DFT results

Calculations on the (201) beta-gadolinium molybdate surface in P4̄2₁m (terminated by O (out of 3 O), with O, O, Gd, 2 O (out of 3 O) and O beneath) with r2SCAN yield a site-projected magnetic moment of the outermost Gd atoms of 6.82 Bohr magnetons. With r²SCAN with HSE06 band edges, we obtain for N on S's site in Cu2In2TeS3 in C2 (site 2b at 0 0.2 0.5, in the growth that favours it most) a defect formation energy with EF halfway between the VBM and CBM of 2.62 eV. With r²SCAN+rVV10, we obtain for orthorhombic Ca₃Cu in Cmcm a mean atomic volume of 32.2 Å³ per atom. With r²SCAN+rVV10, we obtain for the (001) surface of C10H15CaNO9P2 in P-1 (ending in H over O, from the bulk band edges) a CBM depth below vacuum of 3.21 eV. With r2SCAN, we obtain for Clᵢ diffusion in LaAlO₃ (LAO) (rhombohedral, q = +1) (remark: this method missed its lab check) a three-dimensional diffusion barrier of 1.70 eV. Calculations on lithium on the magnesium site in tilasite (CaMg(AsO₄)F) with r²SCAN with HSE06 band edges yield a full width at half maximum of the emission band at 300 K for electron capture at charge 0 of 0.81 eV. Calculations on the (101) surface of YNiSn in Pnma (ending in Y over YNiSn) with r2SCAN yield a surface energy σ of 1.12 J m⁻². With DD-RSH-CAM, we obtain for the oxygen self-interstitial in cubic PoO₂ (polonium dioxide) in Fm3̄m an ε(2−/0) − Ev of 0.99 eV and an Ec − ε(2−/0) of 1.84 eV. With r²SCAN+rVV10, we obtain for the (001) monoclinic Mg₂Cd₂TeSe₃ surface in C2 (terminated by a half-occupied layer of Cd, with Te beneath, from the bulk band edges) a CBM depth below vacuum of 4.08 eV. With r2SCAN, we obtain for the (001) tetragonal Hf₃Ge surface in P4₂/n (terminated by Hf (out of HfGe), with Ge (out of HfGe), Hf, 2 Hf, Hf, HfGe and HfGe beneath) a mean in-plane tensile surface stress of 1.3 N/m. With r2SCAN, we obtain for the (10-10) surface of Sc3ZnAl3Ge2 in P-62m (ending in Sc over Ge) a mean in-plane tensile surface stress of 1.1 N/m. With r²SCAN+U, we obtain for the (010) orthorhombic Mn₂HfWO₈ surface in Cmmm (terminated by 2 O, with Mn₂HfWO₄ beneath) a site-projected magnetic moment of the outermost Mn atoms of 3.33 Bohr magnetons. With HSE06, we obtain for erbium on the mercury site in monoclinic Cu₂HgSnSe₃S in Cm (remark: 4f levels left out) an ε(0/+) − Ev of 0.41 eV and an Ec − ε(0/+) of 0.00 eV. With PBE0, we obtain for carbon on the aluminum site adjacent to an oxygen vacancy in corundum (aluminum oxide) (remark: C_Al–v_O(+3) may not be converged; C_Al–v_O can rearrange into a lower defect) an E_bind (isolated defects minus complex) for C_{Al}• + V_{O}•• → (C_{Al}-V_{O})••• of 0.60 eV. With r2SCAN, we obtain for the (100) monoclinic Zr₈Co₂N surface in C2/m (Zr-terminated, with N beneath) a work function Φ of 3.31 eV. With r²SCAN with HSE06 band edges, we obtain for a nitrogen vacancy in tetragonal Mg₂NF in I4₁/amd (remark: further charges may be stable) an ε(2+/3+) − Ev of 0.63 eV, an Ec − ε(2+/3+) of 2.97 eV, an ε(+/2+) − Ev of 1.24 eV, an Ec − ε(+/2+) of 2.36 eV, an ε(0/+) − Ev of 3.56 eV and an Ec − ε(0/+) of 0.04 eV.